Simulation summary

crystal & symmetry & functional & rigidity modulus [GPa] & elastic modulus (E) [GPa] & negative ratio of transverse to axial strain & ρ [g/cm³] & bulk modulus [GPa] & A^U & expt. \\
\hline
monoclinic Al$_9$Mg$_2$Ni$_3$ & C2/c & r²SCAN & 52.6 & 136 & 0.29 & 3.72 & 107 & 0.52 & - \\
orthorhombic BaCuSi$_3$Sr & Fmmm & r²SCAN & 48.3 & 115 & 0.19 & 4.30 & 62.2 & 0.29 & - \\
orthorhombic AlO$_5$TiY & Pbam & r²SCAN & 92.5 & 239 & 0.29 & 4.63 & 185 & 0.22 & - \\
monoclinic C$_5$Ca$_2$Ni$_3$Sr$_2$ & C2/m & r²SCAN & 31.0 & 82.4 & 0.33 & 4.08 & 79.0 & 3.1 & - \\
orthorhombic CuLa$_2$N & Cmcm & r²SCAN & 29.7 & 78.7 & 0.32 & 6.90 & 73.8 & 0.20 & - \\
Hf4Ga3Al & Pmm2 & r²SCAN & 75.5 & 189 & 0.26 & 10.6 & 128 & 1.2 & - \\
trigonal Ba$_3$O$_9$Sb$_2$Sr & P-3m1 & r²SCAN & 67.0 & 168 & 0.26 & 6.41 & 114 & 0.24 & - \\
tetragonal Cu$_2$O$_4$Zn & I4$_1$/amd & r²SCAN & 39.9 & 105 & 0.32 & 5.57 & 81.1 & 2.5 & - \\
Cu3CoF8 & P1 & r2SCAN+U & 16.4 & 44.1 & 0.34 & 4.26 & 25.0 & 7.2 & - \\
alpha-PbO2 & Pbcn & r²SCAN & 45.8 & 123 & 0.34 & 9.66 & 122 & 0.64 & density 9.8 g/cm³ (α (columbite), X-ray), bulk modulus 141 GPa (II) \\
tetragonal B$_2$IrW$_2$ & P4/mbm & r²SCAN & 212 & 532 & 0.25 & 17.1 & 357 & 0.11 & - \\
Sc8Co2Ag & Imm2 & r²SCAN & 33.8 & 87.4 & 0.29 & 4.36 & 69.8 & 0.17 & - \\
CuPdIrS4 & Imma & r²SCAN & 47.0 & 124 & 0.32 & 6.72 & 114 & 0.05 & - \\
orthorhombic NiPt$_3$ & Pmmm & r²SCAN & 73.2 & 200 & 0.37 & 18.6 & 250 & 1.7 & - \\
Ni2CoSb & P4/mmm & r²SCAN & 86.6 & 224 & 0.29 & 9.74 & 179 & 0.16 & - \\
cubic GaIrLiTa & F-43m & r²SCAN & 93.9 & 243 & 0.29 & 13.1 & 193 & 1.3 & - \\
hexagonal InSnSr & P6$_3$/mmc & r²SCAN & 24.6 & 60.6 & 0.23 & 5.63 & 35.7 & 0.46 & - \\
monoclinic Cl$_4$F$_2$Rb$_2$Ru & C2/m & r2SCAN+rVV10 & 8.8 & 22.3 & 0.27 & 3.43 & 15.8 & 0.39 & - \\
orthorhombic CoLaRu & Imma & r²SCAN & 32.4 & 87.7 & 0.35 & 9.06 & 94.8 & 0.33 & - \\
tetragonal Mn$_2$SiW & P4/mmm & r²SCAN & 163 & 412 & 0.26 & 11.2 & 292 & 0.02 & - \\
tetragonal AlCu$_3$Se$_4$ & I-42m & r²SCAN & 18.3 & 50.7 & 0.39 & 5.28 & 73.6 & 1.8 & - \\
monoclinic CaS$_6$Sr$_5$ & C2/m & r2SCAN+rVV10 & 37.0 & 90.8 & 0.23 & 3.50 & 55.5 & 0.52 & - \\
monoclinic Pt$_3$RhSi$_4$ & Pm & r²SCAN & 90.2 & 235 & 0.30 & 11.3 & 200 & 0.32 & - \\
KBiW2O8 & C2/c & r²SCAN & 33.9 & 90.4 & 0.33 & 7.46 & 87.8 & 0.79 & density 7.51 g/cm³ (single crystal, calculated from the unit cell, X-ray density) \\
monoclinic Ge$_2$LaMg$_3$ & C2/m & r²SCAN & 28.3 & 73.0 & 0.29 & 4.40 & 57.6 & 1.5 & - \\
LaAgSnSe3 & P21/m & r2SCAN+rVV10 & 21.9 & 55.8 & 0.28 & 6.23 & 35.9 & 2.2 & - \\
tetragonal CaO$_4$Ti$_2$ & I4$_1$/a & r2SCAN+U & 35.7 & 99.1 & 0.39 & 3.75 & 147 & 4.0 & - \\
triclinic Ba$_2$H$_2$O$_{34}$PdS$_{10}$ & P-1 & r²SCAN & 11.5 & 30.3 & 0.32 & 3.05 & 24.7 & 3.2 & - \\
orthorhombic BaCuLaS$_3$ & Pnma & r²SCAN & 34.9 & 88.9 & 0.27 & 5.07 & 65.4 & 0.20 & - \\
tetragonal Ga$_8$Mg$_2$Zn & P4/mmm & r²SCAN & 13.2 & 36.8 & 0.40 & 5.66 & 59.6 & 1.6 & - \\
orthorhombic NbPTa & Pnma & r²SCAN & 99.1 & 258 & 0.30 & 10.7 & 215 & 0.36 & - \\
hexagonal As$_2$GaY$_6$ & P-62m & r2SCAN+rVV10 & 39.8 & 100 & 0.26 & 5.49 & 68.3 & 0.17 & - \\